DFT results

Within PBEsol with the coupling to phonons, LiLu2S3 (space group Immm, no. 71) is found to have a Sommerfeld coefficient γ of 4.45 mJ/(mol K²).
Within PBEsol with the coupling to phonons, IrPdBe2 (space group Fm-3m, no. 225) is found to have a Sommerfeld coefficient γ of 2.31 mJ/(mol K²).
Sr2Hg (space group P4/mmm, no. 123) was studied in PBEsol with the coupling to phonons, where its Sommerfeld coefficient γ equals 5.42 mJ/(mol K²).
Within PBEsol with the coupling to phonons, PdAu2 (space group Immm, no. 71) is found to have a Sommerfeld coefficient γ of 2.47 mJ/(mol K²).
CaRuSi (space group P4/nmm, no. 129) was studied in PBEsol with the coupling to phonons, where its Sommerfeld coefficient γ equals 3.14 mJ/(mol K²).
LiCu2P2 (space group I4/mmm, no. 139) was studied in PBEsol with the coupling to phonons, where its Sommerfeld coefficient γ equals 2.70 mJ/(mol K²).
TiCuAuZn (space group F-43m, no. 216) was studied in PBEsol with the coupling to phonons, where its Sommerfeld coefficient γ equals 6.35 mJ/(mol K²).
Within PBEsol with the coupling to phonons, PtCuBe4 (space group R3m, no. 160) is found to have a Sommerfeld coefficient γ of 7.57 mJ/(mol K²).
Sr3Ca (space group Pm-3m, no. 221) was studied in PBEsol with the coupling to phonons, where its Sommerfeld coefficient γ equals 18.51 mJ/(mol K²).
LiCuH3 (space group Pm-3m, no. 221) was studied in PBEsol with the coupling to phonons, where its Sommerfeld coefficient γ equals 2.12 mJ/(mol K²).
Within PBEsol with the coupling to phonons, Li2IrGe (space group F-43m) is found to have a Sommerfeld coefficient γ of 4.60 mJ/(mol K²).
LuBe5 (space group P6/mmm) was studied in PBEsol with the coupling to phonons, where its Sommerfeld coefficient γ equals 5.08 mJ/(mol K²).